Calculated properties

Ga5As3Se3 (space group Pmm2), N dopant on a Se site, site 2h at 0.5 0.35 0.28 | HSE06 hybrid DFT (remark: further charges may be stable) | ε(0/+) − Ev 0.30 eV | Ec − ε(0/+) 1.17 eV | ε(-/0) − Ev 0.39 eV | Ec − ε(-/0) 1.08 eV
polar orthorhombic zirconium oxide, Mo dopant on a Zr site | HSE06 hybrid DFT | ε(+/2+) − Ev 2.30 eV | Ec − ε(+/2+) 3.20 eV | ε(0/+) − Ev 2.57 eV | Ec − ε(0/+) 2.93 eV | ε(-/0) − Ev 3.82 eV | Ec − ε(-/0) 1.68 eV
GeSb2Te4 (space group R3m), neutral Te vacancy, site 3a at 0 0 0.11, Te-rich | r2SCAN+rVV10 | formation energy before geometry optimization 1.68 eV | Δμ_tot 0.0 Bohr magnetons
diamond-cubic germanium, substitutional K impurity, in the growth that favours it most | r2SCAN with HSE06 band edges (remark: further charges may be stable) | defect formation energy E^f for a mid-gap Fermi level 3.82 eV
double perovskite NaCa2IO6, Li dopant on a Ca site, in equilibrium with the phases into which the crystal would decompose | r2SCAN with HSE06 band edges (remark: further charges may be stable) | ΔEf(q = +1) with the Fermi energy at the VBM 2.79 eV | ΔEf(q = 0) with the Fermi energy at the VBM 1.97 eV | ΔEf(q = -1) with the Fermi energy at the VBM 3.58 eV
GeS2 (space group I-42d), Cl on S's site | HSE06 hybrid DFT | ε(0/+) − Ev 2.17 eV | Ec − ε(0/+) 1.53 eV | ε(-/0) − Ev 2.20 eV | Ec − ε(-/0) 1.50 eV
Hg2BeTe3 (space group Cmc21), Te monovacancy, site 8b at 0.15 0.19 0.39, in the growth that favours it most | r2SCAN+rVV10 with HSE06 band edges | ΔEf(q = +2) with the Fermi energy at the VBM 1.03 eV | ΔEf(q = +1) with the Fermi energy at the VBM 1.73 eV | ΔEf(q = 0) with the Fermi energy at the VBM 1.22 eV | ΔEf(q = -1) with the Fermi energy at the VBM 2.33 eV | ΔEf(q = -2) with the Fermi energy at the VBM 2.96 eV | ΔEf(q = -3) with the Fermi energy at the VBM 4.71 eV
Ca2Rh3O8 (space group C2/m), (110) face, outermost layer O, subsurface O and Ca | r2SCAN meta-GGA | local magnetic moment of the topmost Rh atoms 0.39 Bohr magnetons
InAsO4·H2O (space group P-1), (1-10) surface, ending in H (out of H2O) over OH (out of H2O) and O | r2SCAN meta-GGA | surface energy σ 0.55 J/m2
Ba3SrBiO6 (space group R-3), (11-20) face, outermost layer Ba2O, subsurface O | r2SCAN meta-GGA | isotropic part of the surface stress tensor (positive for tension) 0.1 N/m
Hf6Rh7Al16 (space group Fm-3m), neutral Hf monovacancy, Hf-rich | r2SCAN meta-GGA | Δμ_tot 0.0 Bohr magnetons
In2AlSb3 (space group I-4m2), (001) face, outermost layer half a plane of In, subsurface Sb and Al, from the bulk band edges | HSE06 hybrid DFT | electron affinity χ 3.69 eV
Ag2HgSnS4 (space group Pmn21), (010) face, outermost layer Ag2S2, subsurface S, from the bulk band edges | r2SCAN+rVV10 | E_vac − E_VBM 5.62 eV
MgZnTeSe (space group R3m), neutral Se vacancy, Se-rich | r2SCAN+rVV10 | E_form 4.15 eV
Sm2CoScO6 (space group P21/c), Co monovacancy | HSE06 hybrid DFT (remark: 4f levels left out) | ε(3-/2-) − Ev 1.00 eV | Ec − ε(3-/2-) 3.30 eV
(Bi0.104Sb0.896)2S3 (space group Pnma), statistically disordered mixed crystal | r2SCAN+rVV10 | atomic volume 24.8 Å^3/atom